Computed values

Crystal, Case, Method, Remark, "Molecular E_ads, negative for exothermic adsorption [eV]"
clean Cu(111), "RuO4 adsorbed on a full inhibitor layer of methanesulfonic acid (bound by MeSO3H → CH3SO3* + ½ H2; 5.4 per nm²), less one molecule per cell,, lateral cell area: 1.48 nm²", optB88-vdW//r²SCAN+rVV10, "not checked against measurements; the inhibitors move aside, over an unknown barrier; the reference layer relaxed to a lower form", -1.44
a-SiO2 with a surface OH coverage of 4.1 per nm², "bis(cyclopentadienyl)ruthenium adsorbed on a full inhibitor layer of (dimethylamino)trimethylsilane (bound by SiMe3(NMe2) + H* → SiC3H9* + C2H7N; 2.8 per nm²), lateral cell area: 1.45 nm²", ωB97M-V//r²SCAN+rVV10, not checked against measurements; one patch of a glass that a learned potential made; the slab has a lower form, -0.65
amorphous Ta2O5 with 4.7 OH per nm², "bis(ethylcyclopentadienyl)ruthenium adsorbed on a full inhibitor layer of trimethoxy(propyl)silane (bound by Si(nPr)(OMe)3 + H* → SiC5H13O2* + CH4O; 1.6 per nm²), 1.27 nm² cell", HSE06-D3(BJ)//r²SCAN+rVV10, not checked against measurements; one patch of a glass that a learned potential made; the slab has a lower form, -1.04
clean Mo(110), "MoCl5 adsorbed on a full inhibitor layer of aniline (bound by aniline → C6H6N* + ½ H2; 2.6 per nm²), less one molecule per cell,, lateral cell area: 1.54 nm²", r²SCAN+rVV10, not checked against measurements, -6.45
a-Al2O3 with a surface OH coverage of 7.2 per nm², "(cyclopentadienyl)trimethoxohafnium adsorbed, lateral cell area: 1.11 nm²", rev-vdW-DF2//r²SCAN+rVV10, not checked against measurements; one patch of a glass that a learned potential made; the slab has a lower form, -1.63
bare W(110), "tetrakis(tert-butoxo)hafnium adsorbed on a full inhibitor layer of ethanol (bound by EtOH → C2H5O* + ½ H2; 6.7 per nm²), 1.48 nm² cell", optB88-vdW//r²SCAN+rVV10, not checked against measurements, -1.11
"F/NH-terminated amorphous Si3N4 (4.3 F nm⁻², 4.3 NH nm⁻²)", "butanethiol adsorbed, lateral cell area: 1.16 nm²", HSE06-D3(BJ)//r²SCAN+rVV10, not checked against measurements; one patch of a glass that a learned potential made; the slab has a lower form, -0.80
a-HfO2 with a surface OH coverage of 6.7 per nm², "H2 adsorbed on a full inhibitor layer of butanethiol (bound by BuSH + OH* → C4H9S* + H2O; 3.3 per nm²), lateral cell area: 1.19 nm²", HSE06-D3(BJ)//r²SCAN+rVV10, r2SCAN+rVV10 missed its lab check on layers' densities and losses; one patch of a glass that a learned potential made, -0.02
amorphous TiO2 with 4.1 OH per nm², "H2 adsorbed on a full inhibitor layer of aniline (bound by aniline + OH* → C6H6N* + H2O; 2.7 per nm²), 1.46 nm² cell", rev-vdW-DF2//r²SCAN+rVV10, r2SCAN+rVV10 missed its lab check on layers' densities and losses; one patch of a glass that a learned potential made, -0.14
clean Ru(0001), "HfCl4 adsorbed on a full inhibitor layer of methanesulfonic acid (bound by MeSO3H → CH3SO3* + ½ H2; 5.7 per nm²), lateral cell area: 1.57 nm²", r²SCAN+rVV10, not checked against measurements, -1.59
bare TiN(100) slab, "HfCl4 adsorbed on a full inhibitor layer of 3-hexyne (bound by hexyne → C6H9* + ½ H2; 2.8 per nm²), less one molecule per cell,, lateral cell area: 1.78 nm²", optB88-vdW//r²SCAN+rVV10, not checked against measurements; its electronic state is in doubt, -1.84
Cu2O(100) with 5.6 bridging OH/nm² (model of native copper oxide), "bis(ethylcyclopentadienyl)ruthenium adsorbed on a full inhibitor layer of aniline (bound by aniline + OH* → C6H6N* + H2O; 4.2 per nm²), less one molecule per cell,, lateral cell area: 1.43 nm²", optB88-vdW//r²SCAN+rVV10, not checked against measurements, -1.00
clean (001) surface of C54-type TiSi2, "HfCl4 adsorbed on a full inhibitor layer of butanethiol (bound by BuSH → C4H9S* + H*; 5.1 per nm²), lateral cell area: 1.57 nm²", rev-vdW-DF2//r²SCAN+rVV10, not checked against measurements; the slab has a lower form, -0.36